amorphous InGaZnO_x (In/Ga/Zn molar ratio 1/3/6), O atom (bonded to 1 Ga and 3 Zn; 3.69 Å from the defect) at an O vacancy holding one H (charge +1; as H on metal; the missing O was bonded to 1 Ga and 2 Zn; nearest metals Ga at 1.8 Å, Zn at 1.9 Å, Zn at 2.3 Å, Zn at 2.6 Å and Ga at 3.3 Å) / r2SCAN meta-GGA (remark: not checked against measurements; a learned potential made the glass; without the cell's charged background, about 0.2 eV higher per unit of positive charge; with the core hole its sign may differ) / initial-state O 1s binding-energy shift (relative to its element's mean in the defect-free film): 0.03 eV / initial-state O 1s binding-energy shift (relative to the same atom without the defect): 0.20 eV